At the rev-vdW-DF2//r²SCAN+rVV10 level, the reaction I(g) → I(surface) on initially clean Ag(111) after adsorption of 3.5 I atoms per nm² (surface unit cell of 0.86 nm²) (remark: r2SCAN+rVV10 missed its lab check) shows a coverage-averaged reaction energy, 0 → this coverage of -2.67 eV.
At the rev-vdW-DF2//r²SCAN+rVV10 level, the reaction I(g) → I(surface) on initially clean Cu(100) after adsorption of 7.9 I atoms per nm² (surface unit cell of 1.01 nm²) (remark: r2SCAN+rVV10 missed its lab check; a rebuilt layer, which a real surface needn't reach) shows a coverage-averaged reaction energy, 0 → this coverage of -2.56 eV.
At the HSE06//r²SCAN+rVV10 level, the reaction H(surface) + 1/2 Br2(g) → Br(surface) + 1/2 H2(g) on Si(110):H, one H on each top Si atom, after substituting Br for 9.6 H per nm² (surface unit cell of 1.25 nm²) (remark: r2SCAN+rVV10 missed its lab check on metals; a rebuilt layer, which a real surface needn't reach) shows a coverage-averaged reaction energy, 0 → this coverage of -0.91 eV.
At the RPBE//r²SCAN+rVV10 level, the reaction OH(surface) + 1/2 Cl2(g) → Cl(surface) + 1/2 O2(g) + 1/2 H2(g) on α-cristobalite SiO$_{2}$(101) hydroxylated with 4.9 single silanols per nm², with Cl in place of 1.2 OH per nm² (surface unit cell of 1.63 nm²) (remark: not checked against measurements) shows a coverage-averaged reaction energy, 0 → this coverage of 1.59 eV.
At the r²SCAN+rVV10 level, the reaction OH(surface) + 1/2 F2(g) → F(surface) + 1/2 O2(g) + 1/2 H2(g) on hydroxylated rutile SnO2(110), with 4.7 terminal OH and 4.7 bridging OH per nm², after replacing 4.7 OH per nm² by F (surface unit cell of 1.29 nm²) (remark: not checked against measurements; sensitive to the slab's thickness) shows a coverage-averaged reaction energy, 0 → this coverage of -0.56 eV.
According to r²SCAN+rVV10, the reaction OH(surface) + HCl(g) → Cl(surface) + H2O(g) on m-HfO$_{2}$($\bar{1}$11) with 2.3 terminal and 2.3 bridging OH nm⁻², after Cl substitution of 1.5 OH nm⁻² (surface unit cell of 1.31 nm²) (remark: not checked against measurements) has a coverage-averaged reaction energy, 0 → this coverage of -0.55 eV and an interval-averaged reaction energy (coverage from 0.8/nm² to the current coverage) of -0.54 eV.
According to HSE06//r²SCAN+rVV10, the reaction HBr(g) → HBr(surface, split or whole) on MgO(100) slab with 5.7 HBr per nm² adsorbed on its originally bare surface (surface unit cell of 1.41 nm²) (remark: not checked against measurements; a rebuilt layer, which a real surface needn't reach) has a coverage-averaged reaction energy, 0 → this coverage of -1.13 eV and an interval-averaged reaction energy (coverage from 2.8/nm² to the current coverage) of -1.01 eV.
At the rev-vdW-DF2//r²SCAN+rVV10 level, the reaction HCl(g) → HCl(surface, split or whole) on AlN(10-10), with one NH2 on each top Al and one H on each top N, after adsorbing 2.2 HCl per nm² (surface unit cell of 0.93 nm²) (remark: not checked against measurements) shows a coverage-averaged reaction energy, 0 → this coverage of -1.57 eV and an interval-averaged reaction energy (coverage from 1.1/nm² to the current coverage) of -1.66 eV.
According to rev-vdW-DF2//r²SCAN+rVV10, the reaction 1/2 S2(g) → S(surface) on initially clean Al(111) after adsorption of 4.8 S atoms per nm² (surface unit cell of 0.83 nm²) (remark: r2SCAN+rVV10 missed its lab check) has a coverage-averaged reaction energy, 0 → this coverage of -2.48 eV and an interval-averaged reaction energy (coverage from 3.6/nm² to the current coverage) of -2.13 eV.
At the r²SCAN+rVV10 level, the reaction Cl(g) → Cl(surface) on Cl/c-TaN(100) (cubic phase) with 7.8 Cl atoms nm⁻² adsorbed on the originally clean surface (surface unit cell of 0.77 nm²) (remark: not checked against measurements; r2SCAN+rVV10's magnetism here may be an artefact; the starting surface has a lower form) shows a coverage-averaged reaction energy, 0 → this coverage of -4.12 eV.
According to HSE06//r²SCAN+rVV10, the reaction O(surface) + F2(g) → 2 F(surface) + 1/2 O2(g) on initially pristine wurtzite-phase ZnO (10$\bar{1}$0) after 1 O → 2 F exchange at 1.5 O per nm² (surface unit cell of 1.34 nm²) (remark: not checked against measurements) has a coverage-averaged reaction energy, 0 → this coverage of -4.80 eV.
At the RPBE//r²SCAN+rVV10 level, the reaction O(surface) + 2 HF(g) → 2 F(surface) + H2O(g) on rearranged form of fluorinated β-Ga2O3(010), with terminal F and bridging F, after replacing 1.5 O per nm² by 2 F each (1.37 nm² cell) (remark: not checked against measurements) shows a coverage-averaged reaction energy, 0 → this coverage of -0.54 eV and an interval-averaged reaction energy (coverage from 0.7/nm² to the current coverage) of -0.94 eV.
At the RPBE//r²SCAN+rVV10 level, the reaction HF(g) → HF(surface, split or whole) on rearranged form of fluorinated rutile TiO2(110), with terminal F and bridging F, after adsorbing 5.2 HF per nm² (1.15 nm² cell) (remark: not checked against measurements; a rebuilt layer, which a real surface needn't reach; sensitive to the slab's thickness) shows a coverage-averaged reaction energy, 0 → this coverage of -0.62 eV and an interval-averaged reaction energy (coverage from 3.5/nm² to the current coverage) of -0.83 eV.
According to RPBE//r²SCAN+rVV10, the reaction O(surface) + Cl2(g) → 2 Cl(surface) + 1/2 O2(g) on Cl-substituted bixbyite Y$_{2}$O$_{3}$(111) (initially bare, 1.5 O nm⁻² replaced, 2 Cl for each) (surface unit cell of 1.94 nm²) (remark: not checked against measurements) has a coverage-averaged reaction energy, 0 → this coverage of -2.34 eV.
At the HSE06//r²SCAN+rVV10 level, the reaction HF(g) → HF(surface, split or whole) on OH/H$_{2}$O-terminated GaN(0001) (3:1, one ligand on every top Ga) after HF adsorption at 3.8 nm⁻² (surface unit cell of 1.05 nm²) (remark: not checked against measurements; a rebuilt layer, which a real surface needn't reach; the polar slab has an unscreened field; the starting surface has a lower form) shows a coverage-averaged reaction energy, 0 → this coverage of -0.90 eV and an interval-averaged reaction energy (coverage from 1.9/nm² to the current coverage) of -0.78 eV.
At the r²SCAN+rVV10 level, the reaction HBr(g) → HBr(surface, split or whole) on InP(110) slab with 8.2 HBr per nm² adsorbed on its originally bare surface (surface unit cell of 1.47 nm²) (remark: this method missed its lab check on metals; a rebuilt layer, which a real surface needn't reach) shows a coverage-averaged reaction energy, 0 → this coverage of -1.39 eV and an interval-averaged reaction energy (coverage from 6.1/nm² to the current coverage) of -1.01 eV.
At the rev-vdW-DF2//r²SCAN+rVV10 level, the reaction 1/2 H2(g) → H(surface) on initially clean Mo(110) after adsorption of 7.2 H atoms per nm² (surface unit cell of 0.84 nm²) (remark: r2SCAN+rVV10 missed its lab check) shows a coverage-averaged reaction energy, 0 → this coverage of -0.73 eV and an interval-averaged reaction energy (coverage from 4.8/nm² to the current coverage) of -0.76 eV.
At the RPBE//r²SCAN+rVV10 level, the reaction O(surface) + 2 HCl(g) → 2 Cl(surface) + H2O(g) on initially bare a-Al$_{2}$O$_{3}$ after replacement of 2.7 O/nm² with Cl (2 Cl per O replaced) (surface unit cell of 1.11 nm²) (remark: not checked against measurements; a rebuilt layer, which a real surface needn't reach; one patch of a glass that a learned potential made) shows a coverage-averaged reaction energy, 0 → this coverage of -1.05 eV and an interval-averaged reaction energy (coverage from 0.9/nm² to the current coverage) of -0.72 eV.
At the RPBE//r²SCAN+rVV10 level, the reaction 2 N(surface) + 3/2 O2(g) → 3 O(surface) + N2(g) on initially bare β-Si3N4(10-10), after replacing 2 N by 3 O at 2.3 places per nm² (1.32 nm² cell) (remark: not checked against measurements; a rebuilt layer, which a real surface needn't reach) shows a coverage-averaged reaction energy, 0 → this coverage of -12.03 eV.
According to r²SCAN+rVV10, the reaction N(g) → N(surface) on initially clean Ni(100) after adsorption of 4.2 N atoms per nm² (surface unit cell of 0.96 nm²) (remark: this method missed its lab check; its electronic state is in doubt) has a coverage-averaged reaction energy, 0 → this coverage of -5.98 eV.
At the r²SCAN+rVV10 level, the reaction 1/2 F2(g) → F(surface) on TiN(100) slab, initially bare, with F surface coverage of 22.4 atoms per square nanometre (surface unit cell of 0.71 nm²) (remark: not checked against measurements; a rebuilt layer, which a real surface needn't reach; the slab may be too thin) shows a coverage-averaged reaction energy, 0 → this coverage of -4.01 eV and an interval-averaged reaction energy (coverage from 16.8/nm² to the current coverage) of -3.99 eV.
At the r²SCAN+rVV10 level, the reaction HF(g) → HF(surface, split or whole) on initially clean amorphous InGaZnO$_{4}$ after adsorption of 0.9 HF/nm² (surface unit cell of 1.16 nm²) (remark: not checked against measurements; one patch of a glass that a learned potential made) shows a coverage-averaged reaction energy, 0 → this coverage of -2.03 eV.
According to rev-vdW-DF2//r²SCAN+rVV10, the reaction OH(surface) + 1/2 Cl2(g) → Cl(surface) + 1/2 O2(g) + 1/2 H2(g) on rearranged form of hydroxylated hexagonal La2O3(0001), with OH, after replacing 5.0 OH per nm² by Cl (1.20 nm² cell) (remark: not checked against measurements; a rebuilt layer, which a real surface needn't reach) has a coverage-averaged reaction energy, 0 → this coverage of 0.67 eV.
At the r²SCAN+rVV10 level, the reaction F(g) → F(surface) on initially bare Si0.5Ge0.5(100), with buckled dimers (p(2×2)), after adsorbing 1.6 F per nm² (surface unit cell of 1.23 nm²) (remark: this method missed its lab check on metals; one random arrangement of the alloy) shows a coverage-averaged reaction energy, 0 → this coverage of -5.49 eV.
According to RPBE//r²SCAN+rVV10, the reaction H2S(g) → S(surface) + H2(g) on initially clean Ir(111) after adsorption of 1.3 S atoms per nm² (surface unit cell of 0.76 nm²) (remark: r2SCAN+rVV10 missed its lab check) has a coverage-averaged reaction energy, 0 → this coverage of -1.81 eV.
According to RPBE//r²SCAN+rVV10, the reaction OH(surface) + 1/2 Br2(g) → Br(surface) + 1/2 O2(g) + 1/2 H2(g) on hydroxylated monoclinic ZrO$_{2}$($\bar{1}$11) surface bearing 4.5 bridging OH/nm², after 4.5 OH/nm² were substituted by Br (surface unit cell of 1.33 nm²) (remark: not checked against measurements) has a coverage-averaged reaction energy, 0 → this coverage of 1.65 eV.
According to r²SCAN+rVV10, the reaction 1/2 Cl2(g) → Cl(surface) on germanium (100) surface, initially bare with p(2×2) buckled dimers, with 1.6 × 10¹⁴ Cl atoms/cm² adsorbed (surface unit cell of 1.28 nm²) (remark: this method missed its lab check on metals) has a coverage-averaged reaction energy, 0 → this coverage of -2.27 eV.
At the r²SCAN+rVV10 level, the reaction 1/2 H2(g) → H(surface) on initially clean Ru(0001) after adsorption of 23.8 H atoms per nm² (surface unit cell of 0.76 nm²) (remark: this method missed its lab check) shows a coverage-averaged reaction energy, 0 → this coverage of -0.35 eV and an interval-averaged reaction energy (coverage from 15.9/nm² to the current coverage) of 0.29 eV.
At the RPBE//r²SCAN+rVV10 level, the reaction 1/2 I2(g) → I(surface) on NiAl(110) slab, initially bare, with I surface coverage of 13.0 atoms per square nanometre (surface unit cell of 0.92 nm²) (remark: r2SCAN+rVV10 missed its lab check; a rebuilt layer, which a real surface needn't reach) shows a coverage-averaged reaction energy, 0 → this coverage of -0.32 eV and an interval-averaged reaction energy (coverage from 8.7/nm² to the current coverage) of 0.57 eV.